Calculated properties

crystal, symmetry, system, functional, remark, result, expt.
MnCr₂Se₄, No. 2, -2% biaxial strain in the (001) plane, r2SCAN, doubtful, "highest zone-centre vibration of the computed cell 296.2 cm⁻¹; largest spin moment on one atom 4.380 μB; energy relative to the unstrained cell 6.788 meV/atom; mean in-plane stress, positive in tension -2.752 GPa", -
Sc3In3ZrSe8, R-3m, -, PET-OMAD-S+D3(BJ) (machine-learned potential), -, elastic constant C44 33.35 GPa; Poisson's ratio (Hill average) 0.202; longitudinal speed of sound in a polycrystal 3.785 km/s; transverse speed of sound in a polycrystal 2.314 km/s; elastic Debye temperature 264.6 K, -
sodium tin tribromide, No. 36, +1% biaxial strain in the (010) plane, r²SCAN+rVV10, -, lattice constant a 4.301 Å; lattice constant b 20.25 Å; lattice constant c 7.330 Å; density 3.969 g/cm³; mean distance to the nearest neighbour 2.860 Å; shortest distance from Sn to its first shell of neighbours 2.715 Å, -
D019 Fe3Sn, P63/mmc, -, PBEsol, -, density of states within about 0.2 eV of the Fermi level 0.643 states/eV per atom; spin polarisation near the Fermi level -8.09 %; largest spin moment on one atom 2.240 μB, "ordered moment 2.27 μB (D0_19, for Fe, 77 K)"